DFT results

Formula	Symmetry	Case	Functional	Result	observed
anticotunnite lithia	-	-	HSE	theoretical direct band gap 7.523 eV	-
Al2NP	P-4m2	-	DSH	theoretical direct band gap 2.760 eV	-
BaLa2SnO6	R3	at the lattice parameters of SrLa2SnO6	WC	theoretical direct band gap 3.777 eV	-
antimony selenide bromide (SbSeBr)	P63mc	at the lattice parameters of SbSeCl	DFT-LDA	theoretical direct band gap 0.685 eV	-
NaSrZnBi	F-43m	at the lattice parameters of NaSrHgBi	HSEsol	theoretical direct band gap 0.396 eV	-
In3Ga2Al2As7	I-4m2	-	HSE	theoretical direct band gap 1.096 eV	-
PbZn3S4	P-43m	-	HSE	theoretical direct band gap 2.587 eV; directional harmonic mean hole mass ⟨1/mh*⟩⁻¹ 0.828 m0	-
CdAg2TiS4	I-4	-	WC	theoretical direct band gap 1.465 eV	-
ZrSi2N4	R3m	-	GGA-PBEsol	theoretical direct band gap 2.160 eV	-
VNO2F6	Cmmm	at 2 gigapascals	HSE06+D3(BJ)	theoretical direct band gap 5.191 eV	-
CdZn3Te4	P-4m2	-	HSE	theoretical direct band gap 1.987 eV	-
In3Al4Sb7	R3m	-	HSE	theoretical direct band gap 1.173 eV	-
GaAl4As5	I-4m2	-	WC	theoretical direct band gap 1.427 eV	-
Ga5P3As2	Imm2	-	HSE	theoretical direct band gap 2.124 eV	GaP0.6As0.4 (alloy, F-43m): smallest direct gap 2.16 eV (polycrystal, 1e+17 carriers per cm³, 300 K, electroreflectance)
TlRhF6	R-3	-	HSE	theoretical direct band gap 2.934 eV; Voigt–Reuss–Hill shear modulus 22.18 GPa; Young's modulus (Voigt–Reuss–Hill average) 53.29 GPa; second-order elastic constant C11 50.97 GPa; second-order elastic constant C12 2.08 GPa; second-order elastic constant C13 29.85 GPa	-
CsInF2Cl2	P4/mmm	-	GGA-PBEsol	theoretical direct band gap 3.429 eV	-